Simulation summary

The (01-12) surface of Li2Ta4O11 in R-3c was studied in r2SCAN, where its ΔE$_{ads}$(H$_{2}$O) at a metal/metalloid cation site equals -1.31 eV, its ΔE$_{ads}$(NH$_{3}$) at a metal/metalloid cation site equals -1.45 eV and its E$_{ads}$(H$_{2}$O) − E$_{ads}$(NH$_{3}$) on a metal or metalloid ion equals 0.15 eV.

Within r²SCAN+U, the (100) facet of orthorhombic CaMnO$_{3}$ in Pnma, no. 62 (remark: with the H2O split) is found to have a ΔE$_{ads}$(H$_{2}$O) at a metal/metalloid cation site of -2.01 eV.

The (110) facet of tetragonal Mg$_{2}$VO$_{4}$ in I4$_{1}$/amd, no. 141 was studied in r²SCAN+U, where its ΔE$_{ads}$(H$_{2}$O) at a metal/metalloid cation site equals -0.95 eV, its ΔE$_{ads}$(NH$_{3}$) at a metal/metalloid cation site equals -0.88 eV and its E$_{ads}$(H$_{2}$O) − E$_{ads}$(NH$_{3}$) on a metal or metalloid ion equals -0.07 eV.

The (110) surface of HfV2O6 in Pbcn (on: cation) was studied in r²SCAN+U, where its ΔE$_{ads}$(H$_{2}$O) at a metal/metalloid cation site equals -1.41 eV, its ΔE$_{ads}$(NH$_{3}$) at a metal/metalloid cation site equals -1.61 eV and its E$_{ads}$(H$_{2}$O) − E$_{ads}$(NH$_{3}$) on a metal or metalloid ion equals 0.19 eV.

The (10-4) facet of Magnéli phase V$_{9}$O$_{17}$ was studied in r²SCAN+U (remark: with the H2O split), where its ΔE$_{ads}$(H$_{2}$O) at a metal/metalloid cation site equals -1.58 eV and its E$_{ads}$(CO) − E$_{ads}$(H$_{2}$O) on a metal or metalloid ion equals 0.58 eV.

The (010) facet of monoclinic Fe$_{5}$O$_{7}$ in Cm, no. 8 was studied in r²SCAN+U (remark: with the H2O split), where its ΔE$_{ads}$(H$_{2}$O) at a metal/metalloid cation site equals -1.82 eV and its E$_{ads}$(CO) − E$_{ads}$(H$_{2}$O) on a metal or metalloid ion equals 1.22 eV.

Within r²SCAN+U with 0 eV on Fe, the (10-11) surface of LaFe3(BO3)4 in R32 (on: cation, u: Fe 0) is found to have a ΔE$_{ads}$(H$_{2}$O) at a metal/metalloid cation site of -1.17 eV, a ΔE$_{ads}$(NH$_{3}$) at a metal/metalloid cation site of -1.43 eV and an E$_{ads}$(H$_{2}$O) − E$_{ads}$(NH$_{3}$) on a metal or metalloid ion of 0.26 eV.

Within r²SCAN+U, the (100) facet of tetragonal SnVO$_{4}$ in I4$_{1}$md, no. 109 (on: cation) (remark: with the H2O split) is found to have a ΔE$_{ads}$(H$_{2}$O) at a metal/metalloid cation site of -1.30 eV and an E$_{ads}$(H$_{2}$O) − E$_{ads}$(NH$_{3}$) on a metal or metalloid ion of 0.03 eV.

The (111) facet of bixbyite Y$_{2}$O$_{3}$ was studied in r²SCAN+U (remark: with the H2O split), where its ΔE$_{ads}$(H$_{2}$O) at a metal/metalloid cation site equals -2.31 eV.

Within r2SCAN, the (001) facet of triclinic NaNd(SeO$_{4}$)$_{2}$ in P-1, no. 2 (on: cation) is found to have a ΔE$_{ads}$(H$_{2}$O) at a metal/metalloid cation site of -0.95 eV, a ΔE$_{ads}$(NH$_{3}$) at a metal/metalloid cation site of -1.09 eV and an E$_{ads}$(H$_{2}$O) − E$_{ads}$(NH$_{3}$) on a metal or metalloid ion of 0.14 eV.

The (13-1) facet of monoclinic LiAg$_{3}$Mn$_{2}$O$_{6}$ in C2/m, no. 12 (on: cation, u: Mn 1.8) was studied in r²SCAN+U with 1.8 eV on Mn, where its ΔE$_{ads}$(H$_{2}$O) at a metal/metalloid cation site equals -0.85 eV, its ΔE$_{ads}$(NH$_{3}$) at a metal/metalloid cation site equals -1.07 eV and its E$_{ads}$(H$_{2}$O) − E$_{ads}$(NH$_{3}$) on a metal or metalloid ion equals 0.22 eV.

Within r²SCAN+U, the (100) facet of double perovskite Sr$_{2}$NiWO$_{6}$ in I4/m, no. 87 (remark: with the H2O split) is found to have a ΔE$_{ads}$(H$_{2}$O) at a metal/metalloid cation site of -2.09 eV and an E$_{ads}$(CO) − E$_{ads}$(H$_{2}$O) on a metal or metalloid ion of 1.78 eV.